{"formula": "LaYbH2O4", "sg": "Pm", "case": "-2.4% biaxial strain in the (100) plane", "xc": "TASK", "remark": "4f levels left out", "median ħω of optical transitions [eV]": 11.97}
{"formula": "CaMoO₄", "sg": "P4/nbm", "xc": "DFT-r2SCAN", "median ħω of optical transitions [eV]": 7.690}